1. titanium tantalum nitride TiTaN2 (No. 141), Ag-on-Ti substitution, ordered phase of the alloy: PBEsol on r2SCAN geometries (remark: not checked against measurements) dissolution energy of Ag with elemental bulk Ag and Ti as reference states 5.94 eV